r2SCAN predicts that the N$_{\mathrm{Ge}}$ defect in Ge (net charge -1 e) has a distance of the nitrogen atom from its nominal lattice position of 0.00 angstrom.
r2SCAN predicts that the N$_{\mathrm{O}}$ defect in beta-Ga$_2$O$_3$ (threefold-coordinated O site (two tetrahedral Ga neighbors), -1 charge state) has a distance of the nitrogen atom from its nominal lattice position of 0.07 angstrom.